| compound | space group | case | functional | result |
|---|---|---|---|---|
| Y₂Ni₄CuGa₃ | P-4m2 | - | r2SCAN | unscreened Drude plasma energy 4.28 eV; lowest of the three principal unscreened plasma energies 3.42 eV; position of the lowest plasmon resonance 14.37 eV; LSPR quality factor −ε′/ε″ (λ = 633 nm) 0.36; αs (opaque sample) 35 %; fraction of daylight transmitted by a 10-nm-thick film 28 % |
| LaFe₂Al₃ | P6/mmm | - | r2SCAN | worst-axis resistivity scaling figure of merit ρ0 × λ 17.8 ×10⁻¹⁶ Ω m²; spin polarization P of the electric current 51 % |
| Ca₃Ag₂In₇ | R-3m | - | r2SCAN | ε2^inter(0.5 eV) 86; ε2^inter(0.75 eV) 50; ε2^inter(1 eV) 43; ε2^inter(1.25 eV) 30; ε2^inter(1.5 eV) 23; ε2^inter(2 eV) 19 |
| Y₄AgIn₃ | P4/mmm | - | r2SCAN | electronic DOS at the Fermi energy 0.60 per eV per atom |
| BaMgGe | P6₃/mmc | - | r2SCAN | number of 5p electrons per barium atom in filled states 6.0; VBM-referenced center of mass of the occupied Ba 5p partial DOS -13.92 eV; number of 4s electrons per germanium atom in filled states 1.7; VBM-referenced center of mass of the occupied Ge 4s partial DOS -7.81 eV; number of 4p electrons per germanium atom in filled states 4.4; VBM-referenced center of mass of the occupied Ge 4p partial DOS -1.46 eV |
| CaAg6Al6 | Immm | - | r2SCAN | mean Bader charge on calcium atoms 1.38 e; mean Bader charge on silver atoms -0.89 e; mean Bader charge on aluminum atoms 0.66 e |
| In₇IrVO₈ | F-43m | - | r2SCAN | ratio of bulk modulus to shear modulus 2.67; longitudinal acoustic velocity 5.16 km/s; transverse sound velocity 2.58 km/s; vm 2.89 km/s; Debye temperature (ΘD) 345 K; κL,min 0.92 W/(m·K) |
| VRh₂Pt₃ | Fddd | - | r2SCAN | ΔHf -0.33 eV/atom |
| AlTi₂O₅ | Cmcm | - | HSE06 | maximum magnitude of the atomic-sphere moment μ(Ti) 0.33 Bohr magnetons |
| C₁₄H₁₄CoN₂O₄ | P-1 | - | r2SCAN+rVV10 | ratio of bulk modulus to shear modulus 2.30; longitudinal acoustic velocity 4.34 km/s; transverse sound velocity 2.28 km/s; vm 2.55 km/s; Debye temperature (ΘD) 359 K; κL,min 1.1 W/(m·K) |
| Fe₂NbSi | Fm-3m | - | r2SCAN | shortest Fe–Nb distance 2.53 Å; shortest Fe–Si distance 2.53 Å |
| LaRhAl₄ | Pmma | - | r2SCAN | L* 81; a* 0.00; b* coordinate in CIELAB colour space 1; CIELAB chroma 1 |
| ZnRu₂O₆ | P4₂/mnm | - | r2SCAN | absolute value of eQV_zz/h at the ruthenium nucleus 31.3 MHz; highest zero-field quadrupole resonance frequency of the Ru nuclei 8.32 MHz |
| ScCo₂Al | P4/mmm | - | r2SCAN | magnetic moment per atom 0.00 μB per atom |
| Ta₂Co₂Au | P4/mbm | - | r2SCAN | magnetic moment per atom 0.00 μB per atom |
| YCoRh₂C | P4/mmm | - | r2SCAN | Bader volume averaged over Y sites 13.0 Å3; Bader volume averaged over Co sites 12.4 Å3; Bader volume averaged over Rh sites 17.1 Å3; Bader volume averaged over C sites 8.3 Å3 |
| RbLu₂CuSeS₃ | Cmcm | - | r2SCAN | number of 4p electrons per rubidium atom in filled states 6.0; VBM-referenced center of mass of the occupied Rb 4p partial DOS -10.93 eV; number of 5d electrons per lutetium atom in filled states 1.9; number of 4f electrons per lutetium atom in filled states 14; VBM-referenced center of mass of the occupied Lu 4f partial DOS -5.20 eV; number of 3d electrons per copper atom in filled states 9.7 |
| UV₂O₈ | Pnma | - | r2SCAN | calculated smallest valence-to-conduction band separation at the same k-point 2.55 eV; calculated Eg^SOC 2.30 eV |
| Au₆Sn₂Ge | C2/m | 119Sn Mössbauer parameters | r2SCAN | Sn isomer shift relative to CaSnO₃ or SnO₂ 2.32 mm/s; quadrupole splitting (QS) at the Sn site 1.07 mm/s; electric field gradient Vzz at Sn -12.7 ×10²¹ V/m²; Sn quadrupolar asymmetry parameter ηQ 0.32 |
| Cs₃Pb₂MgF₉ | P-3m1 | - | r2SCAN | effective mass of electrons in the (001) plane 0.89 mₑ; electron effective mass along the c axis 0.57 mₑ |
| La₃SnSb | Cmmm | - | r2SCAN+rVV10 | modulus of rigidity (G) 29.9 GPa; E 75.8 GPa; lateral contraction ratio ν 0.27; density 6.59 g/cm3; inverse volume compressibility 53.8 GPa; Ranganathan–Ostoja-Starzewski anisotropy index 0.09 |
| C15H26O3S | P1 | - | r2SCAN+rVV10 | number of 2p electrons per carbon atom in filled states 3.0; VBM-referenced center of mass of the occupied C 2p partial DOS -4.52 eV; number of 1s electrons per hydrogen atom in filled states 0.7; VBM-referenced center of mass of the occupied H 1s partial DOS -4.95 eV; number of 2p electrons per oxygen atom in filled states 4.8; VBM-referenced center of mass of the occupied O 2p partial DOS -3.32 eV |
| rock-salt GaTe | Fm-3m | - | r2SCAN | elastic stiffness constant C11 86.5 GPa; elastic stiffness constant C12 37.4 GPa; elastic stiffness constant C44 22.1 GPa |
| Ca₃Ni₄Sn₂ | C2/m | - | r2SCAN | elastic stiffness constant C44 47.9 GPa; elastic stiffness constant C55 22.3 GPa; elastic stiffness constant C66 25.4 GPa; elastic stiffness constant C15 -5.7 GPa; elastic stiffness constant C25 10.1 GPa; elastic stiffness constant C35 13.9 GPa |